DFT results

Ge₂Hf₃ in No. 127, Be substitutional on Ge, sublattice concentration 1/12
functional: r2SCAN
lattice constant a: 7.106 Å
lattice constant c: 3.679 Å
mean distance from the doped site to its 9 nearest neighbours: 2.721 Å
change in volume per atom: -0.947 %